DFT results

Compound & Space group & Functional & Result \\
\hline
Fe8ZnC & C2/m & r²SCAN & calculated energy gap 0.0 eV \\
Be2CaF6 & C2/c & GGA-PBE & net magnetic moment μ 0.0 μB/atom \\
CoWP & P-62m & r²SCAN & net magnetic moment μ 0.2 μB/atom \\
VMnTl2Cl6 & Fm-3m & GGA-PBE & formation enthalpy -1.1 eV per atom \\
KVB2O6 & Cm & r²SCAN & net magnetic moment μ 0.0 μB/atom \\
Nd3CoNi2Ga3 & P-6 & GGA-PBE & formation enthalpy -0.5 eV per atom \\
BiPd5 & Cmme & r²SCAN & density 12.52 g/cm^3; E_coh 3.98 eV per atom; N(EF) 0.56 per eV per atom \\
GaMg2CuS4 & Pc & r2SCAN+rVV10 & volume 20 Å³/atom \\